Calculated properties

amorphous indium gallium zinc oxide with an atomic ratio of In:Ga:Zn = 4:2:3, In atom (neighbours O at 2.00, 2.11, 2.23 and 2.38 Å; H at 2.08 Å; nearest metal Zn at 2.88 Å; 2.03 Å from the defect) at an O vacancy holding one H (charge 0; as H on metal; the missing O was bonded to 3 In; nearest metals In at 2.0 Å, In at 2.0 Å, In at 2.3 Å, Zn at 2.8 Å and Zn at 3.0 Å) by HSE06 on r2SCAN geometries (remark: not checked against measurements; a learned potential made the glass; it may ionize in a larger cell; this method's Ga and In couplings were 30 to 70% too small in two measured radicals; the isotropic part lacks core polarization; this form is never the stable one in HSE06) -> isotropic ¹¹⁵In hyperfine coupling 359 MHz, principal ¹¹⁵In hyperfine value (smallest in size) 316 MHz, principal ¹¹⁵In hyperfine value (middle in size) 327 MHz, principal ¹¹⁵In hyperfine value (largest in size) 435 MHz
GaAl3P4 (space group P-43m), Ni on Ga's site, an ordered alloy by hybrid DFT (HSE06) (remark: this method missed its lab check on levels) -> emission width at 300 K (electron capture at charge 0) 0.27 eV
RhAl (space group Pm-3m), Re migration by the vacancy mechanism, on Al's site, paired with a vacancy of Al by PBEsol on r2SCAN geometries (remark: not checked against measurements) -> solute-vacancy binding energy (positive if they attract) 0.08 eV
CaF₂(111), reaction Ca* + 2 F* + 2 HCOOH(g) → Ca vacancy + Ca(HCOO)2(g) + 2 HF(g) at a top Ca atom (originally bonded to 7 F), 1.52 nm² cell by RPBE//r2SCAN+rVV10 (remark: r2SCAN+rVV10 missed its lab check on which materials etch) -> overall reaction energy per atom removed 4.19 eV
GeSe in the amorphous state, one H2 molecule, at one cell's bottleneck, centred 2.4 Å from the nearest atom of the undisturbed glass, closest contact H to Se 2.49 Å by PBE0-D3(BJ) on r2SCAN+rVV10 geometries (remark: not checked against measurements; a learned potential made the glass; the top is approximate, as no saddle converged) -> barrier to permeation (highest point of the easiest path through the glass, relative to the free gas) 0.23 eV, barrier to diffusion (highest point of the easiest path through the glass, relative to the lowest site) 0.40 eV
V_Ga near the Al₂SiO₅/(0001)-oriented GaN interface, 1.5 Å into the GaN from interface 2, the N face, (000-1), of GaN against Al2SiO5, at a site bonded to 4 N, Fermi level at the VBM of GaN, against α-Ga by HISS (remark: one site in one model; a hybrid's energy for a metal is a doubtful reference; not checked against measurements) -> formation energy (charge 0) 7.19 eV, formation energy (charge -1) 9.01 eV, formation energy (charge -2) 11.49 eV
layered hexagonal GaN alloyed with Zn and W (12.5% and 4.17% of the cation sublattice, respectively), flat layers imposed, stress-free, one quasi-random Ga40Zn6W2N48 cell by r2SCAN+rVV10 -> effective coordination number of N 3.5, mean bond length of N 1.945 Å
amorphous In-Ga-Zn oxide (In:Ga:Zn = 2:1:1), H atom (neighbours Zn at 1.68 Å (which has 4 O), Ga at 1.73 Å (3 O), In at 2.30 Å (5 O); nearest O at 2.40 and 2.41 Å) at an O vacancy holding one H (charge -1; as H on metal; the missing O was bonded to 1 In, 1 Ga and 1 Zn; nearest metals Ga at 1.5 Å, In at 1.9 Å, Zn at 2.4 Å, Ga at 3.4 Å and Ga at 3.6 Å) by DFT (r2SCAN) (remark: such values missed their lab check, which had only other elements; a learned potential made the glass; it may ionize in a larger cell; metals trap two of the electrons, and in HSE06 such forms are almost never as stable as charge +1) -> quadrupole coupling C_Q of ²H 0.069 MHz, field-gradient asymmetry η 0.34